N on Si's site near the interface of nitrided SiO2 on 4H-SiC(11-20), 2.3 Å into the 4H-SiC from interface 1 | DFT-HSE06 (remark: one site in one model; shallow levels aren't counted; includes a wider rearrangement of the stack) | thermodynamically stable charge state with E_F at the 4H-SiC valence band maximum: 1 e | thermodynamically stable charge state with the Fermi level at the 4H-SiC CBM: 0.00 e